[r2SCAN+U] Sr5Mn5O13(100) slab (P4/m, no. 83), on: cation (remark: with the H2O split): adsorption energy of H2O on a metal or metalloid ion = -1.55 eV, adsorption energy of CO on a metal or metalloid ion less that of H2O = 1.18 eV
[r2SCAN] alpha-dizirconium oxide phosphate: energy of formation = -3.09 eV/atom
[r2SCAN] TiNiP (Pnma), interstitial He: change of the cell's net moment with one He atom added = 0.00 μB
[r2SCAN+U] Sr16Co7InNb8O48 (Fm-3m), (110) surface, no spin: surface energy = 1.72 J/m2
[r2SCAN] Y4As3 (R-3m): volume = 26.9 Å³/atom
[the study of a defect (r2SCAN, against HSE06's band edges)] zinc-blende GaAs (F-43m), Li on Ga's site: defect's formation energy in mid-gap, under the growth that favours it = 1.00 eV
[HSE06+TS (on r2SCAN+rVV10's structures)] Nb5Se2 (I4/mmm, no. 139), scheme: MBD-FI, parts: layers: exfoliation energy in HSE06+TS = 82.37 meV/Å²
[r2SCAN] ZrRh3Ge2 (Pmc2_1, no. 26): shear modulus = 53 GPa, Young's modulus = 146 GPa
[r2SCAN] GdCuSb2(100) slab (P4/nmm, no. 129): work function = 4.30 eV
[r2SCAN] NiZn3 (I4/mmm, no. 139): energy of formation = -0.17 eV/atom
[r2SCAN+rVV10] BiSbSi2Te6 (R3, no. 146): density = 5.80 g/cm³, energy above competing phases = 0 meV/atom, cohesive energy = 3.18 eV/atom
[r2SCAN] Ba3LaIn4(110) slab (P4/mmm, no. 123): work function = 2.99 eV